First-principles data

[rev-vdW-DF2] bare (111)-oriented copper surface, ordered monolayer of the carboxylic acid C8H8O2 (R-COOH → RCOO* + ½ H2, R = benzyl), Γ = 5.21 molecules nm⁻², 2/cell (remark: this kind of calculation missed its lab check; such tilts were far too large): average angle between the molecular tails and the surface normal = 41.5 deg
[rev-vdW-DF2] pristine (0001) surface of hexagonal La2O3, ordered monolayer of the sulfonic acid C4H10O3S (R-SO3H → RSO3* + H*, R = butyl, H* on a surface anion), Γ = 3.74 molecules nm⁻², 2/cell (remark: this kind of calculation missed its lab check; such tilts were far too large; includes a rearrangement of the surface): average angle between the molecular tails and the surface normal = 28.5 deg
[rev-vdW-DF2] bare RuAl(110), ordered monolayer of the carboxylic acid C7HF5O2 (R-COOH → RCOO* + ½ H2, R = pentafluorophenyl), 3.99 molecules per nm², 2 per cell (remark: this kind of calculation missed its lab check; r2SCAN+rVV10's magnetism here may be an artefact; such tilts were far too large): average angle between the molecular tails and the surface normal = 15.5 deg
[rev-vdW-DF2] bare wurtzite ZnO(10-10), ordered monolayer of the carboxylic acid C9H18O2 (R-COOH → RCOO* + H*, R = octyl, H* on a surface anion), 3.98 molecules per nm², 2 per cell (remark: this kind of calculation missed its lab check; such tilts were far too large): average angle between the molecular tails and the surface normal = 45 deg
[rev-vdW-DF2] hydroxylated rutile SnO2(110), with 4.7 terminal OH and 4.7 bridging OH per nm², ordered monolayer of the silanetriol C18H40O3Si (O-H* + R-Si(OH)3 → O-Si(OH)2R* + H2O, R = octadecyl), Γ = 4.66 molecules nm⁻², 2/cell (remark: this kind of calculation missed its lab check; sensitive to the slab's thickness; such tilts were far too large; the silanes aren't cross-linked): average angle between the molecular tails and the surface normal = 37 deg
[rev-vdW-DF2] bare (111)-oriented gold surface, ordered monolayer of the sulfonic acid C6H6O3S (R-SO3H → RSO3* + ½ H2, R = phenyl), Γ = 3.92 molecules nm⁻², 2/cell (remark: this kind of calculation missed its lab check; such tilts were far too large; without the herringbone reconstruction): average angle between the molecular tails and the surface normal = 1 deg
[rev-vdW-DF2] bare α-Al2O3(1-102), ordered monolayer of the phosphonic acid C18H39O3P (R-PO(OH)2 → RPO3H* + H*, R = octadecyl, H* on a surface anion), 2.74 molecules per nm², 2 per cell (remark: this kind of calculation missed its lab check; such tilts were far too large; protons moved, so the layer isn't quite the equation's product): average angle between the molecular tails and the surface normal = 60 deg
[rev-vdW-DF2] bare (111)-oriented iridium surface, ordered monolayer of the phosphonic acid C7H9O3P (R-PO(OH)2 → RPO3H* + ½ H2, R = benzyl), Γ = 4.49 molecules nm⁻², 2/cell (remark: this kind of calculation missed its lab check; such tilts were far too large): average angle between the molecular tails and the surface normal = 48.5 deg
[rev-vdW-DF2] bare (110)-oriented tantalum surface, ordered monolayer of the phosphonic acid C8H19O3P (R-PO(OH)2 → RPO3* + H2, R = octyl), Γ = 3.72 molecules nm⁻², 2/cell (remark: this kind of calculation missed its lab check; such tilts were far too large): average angle between the molecular tails and the surface normal = 50.5 deg